According to MACE-MPA-0 (machine-learned potential), Ag8O3S [P-42m] (remark: doubtful: it relaxed to a cell whose proportions differ from the given one's by over 8%) has a volume per atom of 20.6 Å3/atom.
According to PET-OMat-S (machine-learned potential), rhombohedral LuCoMnO4 [R3m, rhombohedral] (-4.5% biaxial strain in the (0001) plane) has a volume per atom of 11.8 Å3/atom.